With r2SCAN meta-GGA, we obtain for MnPd2Pt5 (I4/mmm) a reflectance (λ = 450 nm) of 66 %, a reflectance (λ = 550 nm) of 72 %, a reflectance (λ = 633 nm) of 72 % and a reflectance (λ = 650 nm) of 72 %.
With r2SCAN meta-GGA, we obtain for Ag2Y2GeSi (P-6m2, No. 187) a reflectance (λ = 450 nm) of 41 %, a reflectance (λ = 550 nm) of 53 %, a reflectance (λ = 633 nm) of 60 % and a reflectance (λ = 650 nm) of 58 %.
Calculations on AgPd2Sc (P4/mmm, No. 123) with r2SCAN meta-GGA yield a reflectance (λ = 450 nm) of 62 %, a reflectance (λ = 550 nm) of 60 %, a reflectance (λ = 633 nm) of 58 % and a reflectance (λ = 650 nm) of 58 %.
With r2SCAN meta-GGA, we obtain for AgCu6Pt5 (Cmmm, No. 65) a reflectance (λ = 450 nm) of 56 %, a reflectance (λ = 550 nm) of 57 %, a reflectance (λ = 633 nm) of 63 % and a reflectance (λ = 650 nm) of 64 %.
Calculations on CaSc2Zn3 (P4/mmm) with r2SCAN meta-GGA yield a reflectance (λ = 450 nm) of 47 %, a reflectance (λ = 550 nm) of 46 %, a reflectance (λ = 633 nm) of 47 % and a reflectance (λ = 650 nm) of 49 %.
Calculations on ordered Hf0.5Ti0.5As (P63mc, No. 186) with r2SCAN meta-GGA yield a reflectance (λ = 450 nm) of 39 %, a reflectance (λ = 550 nm) of 45 %, a reflectance (λ = 633 nm) of 50 % and a reflectance (λ = 650 nm) of 50 %.
Calculations on MnZr2Si2 (P4/mbm, No. 127) with r2SCAN meta-GGA yield a reflectance (λ = 450 nm) of 45 %, a reflectance (λ = 550 nm) of 47 %, a reflectance (λ = 633 nm) of 49 % and a reflectance (λ = 650 nm) of 50 %.
With r2SCAN meta-GGA, we obtain for Pd3Mg2 (P4/mmm, No. 123) a reflectance (λ = 450 nm) of 55 %, a reflectance (λ = 550 nm) of 60 %, a reflectance (λ = 633 nm) of 63 % and a reflectance (λ = 650 nm) of 64 %.
With r2SCAN meta-GGA, we obtain for ordered TiGa0.5Al1.5 (Cmmm, No. 65) a reflectance (λ = 450 nm) of 47 %, a reflectance (λ = 550 nm) of 57 %, a reflectance (λ = 633 nm) of 55 % and a reflectance (λ = 650 nm) of 55 %.
Calculations on GaPt3Ti (C2/c, No. 15) with r2SCAN meta-GGA yield a reflectance (λ = 450 nm) of 53 %, a reflectance (λ = 550 nm) of 54 %, a reflectance (λ = 633 nm) of 56 % and a reflectance (λ = 650 nm) of 57 %.
Calculations on Mg2HfPt9 (P4/mmm) with r2SCAN meta-GGA yield a reflectance (λ = 450 nm) of 69 %, a reflectance (λ = 550 nm) of 59 %, a reflectance (λ = 633 nm) of 54 % and a reflectance (λ = 650 nm) of 52 %.
With r2SCAN meta-GGA, we obtain for Sr3Rh4Pb13 (Pm-3n) a reflectance (λ = 450 nm) of 54 %, a reflectance (λ = 550 nm) of 57 %, a reflectance (λ = 633 nm) of 62 % and a reflectance (λ = 650 nm) of 63 %.
With r2SCAN meta-GGA, we obtain for AlZn8Pt6 (R-3, No. 148) a reflectance (λ = 450 nm) of 59 %, a reflectance (λ = 550 nm) of 54 %, a reflectance (λ = 633 nm) of 66 % and a reflectance (λ = 650 nm) of 70 %.
With r2SCAN meta-GGA, we obtain for LaPdAg (Pmma) a reflectance (λ = 450 nm) of 47 %, a reflectance (λ = 550 nm) of 44 %, a reflectance (λ = 633 nm) of 42 % and a reflectance (λ = 650 nm) of 44 %.
Calculations on AgPd6Nb (P4/mmm, No. 123) with r2SCAN meta-GGA yield a reflectance (λ = 450 nm) of 63 %, a reflectance (λ = 550 nm) of 66 %, a reflectance (λ = 633 nm) of 66 % and a reflectance (λ = 650 nm) of 67 %.
With r2SCAN meta-GGA, we obtain for Cu2ZrIn (Fm-3m) a reflectance (λ = 450 nm) of 41 %, a reflectance (λ = 550 nm) of 40 %, a reflectance (λ = 633 nm) of 50 % and a reflectance (λ = 650 nm) of 51 %.